Formula; Symmetry; Case; Functional; Remark; Result
Pca2₁ Hf0.5Zr0.5O2 with 9.38% Mn on cation sites, compensated by vacancies on 4.69% of O sites; -; stress-free, one quasi-random Zr15Hf14Mn3O61 cell; DFT (r2SCAN); -; "mean static relative permittivity at constant strain 24.9; static dielectric tensor component ε11 at fixed strain, with 1 along the long axis a 20.9; constant-strain static dielectric constant, b-axis component 25.5; clamped static relative permittivity along the polar axis c 28.3"
dissociation of adsorbed cyclo[CH(O)CHCHCHCH] into adsorbed Cp and O on Ru(10-11); -; -; optB88-vdW//rev-vdW-DF2; the same calculation in rev-vdW-DF2 missed its lab check; activation energy (Ea) relative to the adsorbed reactant state 0.57 eV
gas-phase dissociative ionization e⁻ + Re(O)Me → ReO + CH3⁺ + 2 e⁻; -; -; r²SCAN-D4//ωB97X-D3(BJ); "not checked against measurements; a ground state's spin is unsure; lacks the spin-orbit correction"; thermodynamic energy threshold E_thr at 0 K 13.37 eV
monoclinic zirconia; -; La_Zr defect, charge 0, spin 1/2, about C1 symmetry, nucleus: La with 7 O at 2.25 to 2.44 Å, part of the defect, 2.37 Å from the atom with the most spin; hybrid DFT (HSE06); a lower, rearranged state exists; "∫(ρ↑ − ρ↓) dV over the atom's Voronoi cell 0.023 electrons; atomic s spin population ρs (PAW sphere) 0.003 electrons; p-projected spin magnetization within the atom's PAW sphere 0.015 electrons; d-orbital spin population in the atom's PAW sphere 0.003 electrons; Nf↑ − Nf↓ in the atom's PAW sphere 0.003 electrons"
amorphous phase of InGaZnO4 (3 K/ps quench); -; "O atom (bonded to 2 Ga and 1 Zn; 2.99 Å from the defect) at an O vacancy (charge 0; the missing O was bonded to 1 Ga and 2 Zn; nearest metals Zn at 1.5 Å, Ga at 1.7 Å, Zn at 1.9 Å, Zn at 3.2 Å and Zn at 3.5 Å)"; DFT (r2SCAN); "such values missed their lab check; a learned potential made the glass"; "NQCC C_Q for ¹⁷O 4.76 MHz; electric-field-gradient (EFG) asymmetry η 0.50"
w-GaN with 12.5% Si and 4.17% compensating vacancies on the cation sublattice; -; stress-free, one quasi-random Ga40Si6N48 cell; r²SCAN+rVV10; not checked against measurements; thickness-extensional coupling factor squared, k_t² 1.8 %
gas-phase dissociative ionization e⁻ + MgCl(NMe2) → MgCl + NMe2⁺ + 2 e⁻; -; -; B2GP-PLYP-D3(BJ)//ωB97X-D3(BJ); "not checked against measurements; a ground state's spin is unsure; the ion is taken intact, though it has a lower isomer"; thermodynamic energy threshold E_thr at 0 K 11.63 eV
(001) superlattice composed of the perovskites SrTiO3 and CaZrO3; -; 1 and 1 cation planes in turn, stress-free, space group Pc, pseudocubic axes a ≤ b, single domain at 0 K and fixed strain; r²SCAN+rVV10 with PBEsol's Born charges and ε∞; "this method missed its lab check; the cell is polar, so this may be a frozen ferroelectric's response; omits the quantum motion that keeps real SrTiO3 non-polar"; "lowest principal static dielectric constant 31.8; middle eigenvalue of the static dielectric tensor 48.6; largest principal zero-frequency dielectric constant 74.1"
Si(100)-(2×1) with the dangling bond of every dimer atom saturated by one H; -; "surface Si atom (bonded to 3 Si, and to Cl of the adsorbate; level with the adsorbate-free surface's top heavy atom) beside the adsorbed product of the step Si-H* + MoCl5 → Si-Cl* + MoHCl4, coverage 0.85 per nm²"; r²SCAN ΔSCF on r²SCAN+rVV10 geometries; the product may have lower forms; "silicon 2p3/2 ionisation energy referred to the adsorbate-free surface's vacuum level after calibration against a single measured line 104.83 eV; ΔEB(Si 2p3/2) relative to the substrate line 0.98 eV; initial-state term of ΔEB(Si 2p3/2) relative to the substrate line 0.75 eV; core-hole screening contribution to the Si 2p3/2 BE shift relative to the substrate signal 0.23 eV"
the gas-phase dissociative electron attachment e⁻ + OsOF2 → OsOF⁻ + F; -; -; B2GP-PLYP-D3(BJ)//ωB97X-D3(BJ); not checked against measurements; thermodynamic energy threshold E_thr at 0 K 2.02 eV
the gas-phase dissociation InMe2(vinyl)⁻ → InMe(vinyl) + CH3⁻; -; -; ωB97M-V//ωB97X-D3(BJ); not checked against measurements; dissociation energy at 0 K 3.02 eV
WO3; P21/c; interstitial Li; DD-RSH-CAM; "a lower state may be missing; a less sure level; this method missed its lab check"; "(+1/0) level relative to the valence band maximum 3.42 eV; (+1/0) level's depth below the conduction band minimum 0.45 eV"
aqueous oxidation of the Si-Si bond of SiH(OH)-Si on an edge of a ten-atom cage cut from silicon and capped with H, as on a (100) face (a cluster model of silicon) by peracetic acid; -; 3 further explicit waters, etchant at 1 mol/L, multistep oxidation; r²SCAN-D4/SMD//B3LYP-D4; "this method missed its lab check; the change with temperature is unreliable; a lower path may exist"; lg(k/s⁻¹) per bond from Eyring theory at 80 °C and c(etchant) = 1 mol/L 2.3
CoSi2(111) without adsorbates, its outer trilayer consisting of one Co plane between two Si planes; -; "surface Co atom (bonded to 7 Si, and to Cl of the adsorbate; 0.5 Å below the adsorbate-free surface's top heavy atom) beside adsorbed atomic Cl, coverage 0.91 per nm²"; r²SCAN+rVV10; -; "shortest Co–Si bond 2.30 angstrom; Co-Si bond length (max) 2.39 angstrom; Co–Cl bond length to the adsorbate 2.39 angstrom"
aqueous cleavage of the Si-O bond of Si(CH3)(OCH3)(CH2OC(O)(C(CH3)(=CH2)))-OCH3 by acid hydrolysis with H3O⁺; -; 3 further explicit waters, etchant at 1 mol/L, associative path; ωB97M-V/SMD//B3LYP-D4; "this method missed its lab check; probably too high, as the hydronium must stay beside the bond"; "gas-phase electronic energy term in the Gibbs free energy barrier ΔG‡ at 25 °C -60.8 kJ/mol; continuum solvation contribution to the Gibbs energy of activation at 25 °C 53.7 kJ/mol; ΔZPE term of the free-energy barrier ΔG‡ at 25 °C 10.7 kJ/mol; thermal enthalpy correction to ΔG‡ (excluding ZPE) at 25 °C -4.3 kJ/mol; −TΔS‡ at 25 °C 65.0 kJ/mol"
a (001) superlattice of rutile TiO2 and SnO2; -; 7 and 1 cation planes in turn, stress-free, space group Pmna, the ideal rutile cell's axes a ≤ b, single domain at 0 K and fixed strain; r²SCAN+rVV10 with PBEsol's Born charges and ε∞; "this method missed its lab check; undoped rutile TiO2 comes out much too soft"; "mean static dielectric constant ε0 203; zero-frequency relative permittivity along the layer normal 207; εs along a 202; static dielectric constant along b 202; total (ionic + electronic) dielectric constant in the c direction 207"
substitutional Cl at the O site in a-InGaZnO with In:Ga:Zn = 2:1:2; -; at an O site originally bonded to Ga at 1.82 Å, In at 2.17 Å, In at 2.27 Å, In at 2.31 Å, Fermi level at the conduction band minimum, against ½Cl2 and ½O2; HISS; "a learned potential made the glass; not checked against measurements; one site in one model"; "E_f (q = +1) 2.87 eV; E_f (q = -1) 4.47 eV"
diamond (carbon); -; Cu_C defect, charge +1, spin 1, about C3v symmetry, nucleus: C with 4 C at 1.49 to 1.56 Å, 2.57 Å from the atom with the most spin, mean of 6 alike; PBEsol on HSE06 geometries; -; "A_iso(¹³C) -2.84 MHz; dipolar part of the ¹³C hyperfine interaction, (A∥ − A_iso)/2 1.38 MHz; ∫(ρ↑ − ρ↓) dV over the atom's Voronoi cell 0.019 electrons"
an isolated pair of neutral Pd and Ir atoms; -; lowest electronic state found, head-on collision, by centre-of-mass energy; scalar-relativistic Hartree-Fock; "not checked against measurements; lacks spin-orbit coupling, which matters here"; "minimum approach distance at an energy of 1 eV 2.142 angstrom; minimum approach distance at an energy of 3 eV 1.977 angstrom; minimum approach distance at an energy of 10 eV 1.720 angstrom; minimum approach distance at an energy of 30 eV 1.469 angstrom; minimum approach distance at an energy of 100 eV 1.199 angstrom"
an isolated pair of neutral B and N atoms; -; lowest electronic state found, head-on collision, by centre-of-mass energy; scalar-relativistic ωB97M-V; not checked against measurements; "minimum approach distance at an energy of 1 eV 0.979 angstrom; minimum approach distance at an energy of 3 eV 0.942 angstrom; minimum approach distance at an energy of 10 eV 0.855 angstrom; minimum approach distance at an energy of 30 eV 0.724 angstrom; minimum approach distance at an energy of 100 eV 0.520 angstrom; minimum approach distance at an energy of 300 eV 0.331 angstrom"
CH3CH2CH3* → CH3CH2CH2* + H* on Si-terminated HfSi(210) (b < c < a); -; -; harmonic transition-state theory on rev-vdW-DF2; this method missed its lab check on barriers; "log10 of the forward rate coefficient in s⁻¹ at 200 °C 2.3; log10 of the forward rate coefficient in s⁻¹ at 300 °C 4.0; log10 of the forward rate coefficient in s⁻¹ at 400 °C 5.2; log10 of the reverse reaction rate per site in s⁻¹ at unit coverages and 300 °C 9.0; log10 of the reaction probability per gas-surface collision at 300 °C -7.6"
monoclinic HfO2; P21/c; interstitial Ir, charge +3; DFT (r2SCAN); -; "O Bader charge (one atom, 3.4 Å from the defect center) -1.35 e; average net Bader charge of 2 oxygen atoms at a distance of 4.1 Å from the defect centre -1.34 e"
clean NiAl(110) slab; -; "Br atom (in Br3Si; bonded to Si; one of 2 alike) of reacted SiBr4 (split into Br3Si (on Al and Ni) and Br (on Al and Ni)), coverage 1.08 per nm²"; r²SCAN on r²SCAN+rVV10 geometries; other products may be lower; "ground-state q_Bader(Br) -0.67 e; q_Bader(Br) with the core hole (hole charge included) -0.03 e; extra electrons in the adsorbate's Bader volumes with the core hole relative to the ground state (overestimate of charge transfer) 0.68; spread of the Br 3d5/2 initial-state shifts across like atoms (highest minus lowest) 0.33 eV"
the aqueous cleavage of the Ge-S bond of GeH2(OH)-SGeH3 (a cluster model of GeS2) by OH⁻; -; 3 further explicit waters, etchant at 1 mol/L, associative path; PBE0-D3(BJ)/SMD//B3LYP-D4; this method missed its lab check; "ΔG(separated reactants → reactant complex) at 25 °C 3.1 kJ/mol; relative Gibbs energy of TS1 (Ge-O bond forming and H transfer, 25 °C, separated reactants taken as zero) 40.2 kJ/mol; Gibbs free energy of the intermediate (adduct) relative to the separated reactants at 25 °C 14.6 kJ/mol; ΔG of the product complex vs. separated reactants (25 °C) -7.9 kJ/mol"
Ag_3 cluster on the clean TiN(100) surface; -; lowest heaped or upright form; r²SCAN+rVV10; -; "minimum intra-cluster Ag-Ag bond length 2.61 angstrom; min. distance to a surface nitrogen atom 2.25 angstrom; Bader charge transfer from the cluster to the support (positive when the cluster loses electrons) -0.21 e; total Hirshfeld spin moment of the cluster 0.0 μB; adhesion energy relative to the free cluster frozen in its supported geometry (positive = bound) 2.48 eV"
α-cristobalite SiO2(101) with 4.9 single silanols per nm²; -; "Ga atom (in C6H19GaN3; bonded to 3 N, and to O of the surface) of reacted Ga(NMe2)3 (turned into C6H19GaN3 (with H from the slab, on O)), coverage 0.61 per nm²"; PBEsol ΔSCF on r²SCAN+rVV10 geometries; "its lab check passed, but had no case like this; its calibration, in a metal, may not carry over; other products may be lower"; gallium 2p3/2 ionisation energy referred to the adsorbate-free surface's vacuum level after calibration against a single measured line 1122.99 eV
SiHOCH(CH2N(CH3)2)(CH3) adsorbed on Si-terminated NiSi2(111); -; -; rev-vdW-DF2; -; "net Bader charge of the adsorbate 0.15 e; work function change upon adsorption at one adsorbate per 1.15 nm² -1.10 eV; highest harmonic wavenumber of the adsorbate 3045 cm-1"
net deposition reaction Mo(CO)6 (g) + 2 SiH4 (g) -> MoSi2 (s) + 6 CO (g) + 4 H2 (g); -; -; ωB97M-V with measured sublimation enthalpies and rev-vdW-DF2's formation energy of the solid; this method missed its lab check; ΔH_298K for the reaction 0.44 eV
hydroxylated wurtzite ZnO(0001) surface with 5.6 OH per nm² in bridge sites; -; "surface O atom (bonded to 3 Zn, and to Zn of the adsorbate; level with the adsorbate-free surface's top heavy atom) beside the adsorbed product of the step O-H* + ZnEt2 → O-ZnEt* + C2H6, coverage 0.92 per nm²"; HSE06 ΔSCF on r²SCAN+rVV10 geometries; "its lab check passed, but had no case like this; the slab has an unscreened polarization field; the slab's own field lowers the top's lines by roughly 0.2 eV against the substrate's; the product may have lower forms"; "oxygen 1s ionisation energy referred to the adsorbate-free surface's vacuum level after calibration against a single measured line 532.46 eV; ΔEB(O 1s) relative to the substrate line -0.66 eV"
amorphous In-Ga oxide (In:Ga = 3:1); -; "O atom (bonded to 4 In; 3.81 Å from the defect) at interstitial H (charge +1; as a hydroxyl; nearest metals In at 2.6 Å, In at 2.7 Å, In at 2.8 Å, Ga at 2.9 Å and In at 3.5 Å)"; DFT (r2SCAN); "such values missed their lab check; a learned potential made the glass"; "NQCC C_Q for ¹⁷O 2.10 MHz; electric-field-gradient (EFG) asymmetry η 0.69"
a-In–Ga–Zn–O with cation ratio In:Ga:Zn = 10:1:1; -; O atom (bonded to 4 In at 2.15 to 2.32 Å), defect-free, quenched sample 3; DFT (r2SCAN); "such values missed their lab check; a learned potential made the glass"; "NQCC C_Q for ¹⁷O -2.77 MHz; electric-field-gradient (EFG) asymmetry η 0.27"
COOH on the Ni/Si-terminated NiSi(010) surface (b < a < c setting); -; -; rev-vdW-DF2; this method missed its lab check; formation energy referenced to gas-phase H2O, CH4 and H2 0.98 eV